Computed values

1. monoclinic SnGeSSe3 in Cm: rVV10 bulk modulus 36 GPa
2. cubic ZnPb3S4 in Pm-3m: DFT-PBEsol bulk modulus 63 GPa